* Pt5Ag (space group P-62m): SevenNet-l3i5 (machine-learned potential) bulk modulus 144 GPa